r2SCAN+D3(BJ) run on Au3PO4 (P-3m1) finished: ρ_calc = 10.14 g cm⁻³, average distance from each atom to its closest neighbor = 1.778 Å, lattice parameter a = 7.083 Å, ⟨d⟩ from the Au site to its 2 NNs = 2.389 Å
PET-OMat-S (machine-learned potential) run on Zr2Rh3Si (R-3m, No. 166) finished: arithmetic mean of the Voigt and Reuss shear moduli = 76.74 GPa, Hill-averaged Young's modulus = 201.2 GPa, elastic constant C11 = 314.1 GPa, elastic constant C12 = 95.02 GPa, elastic constant C13 = 111.9 GPa, elastic constant C33 = 335.2 GPa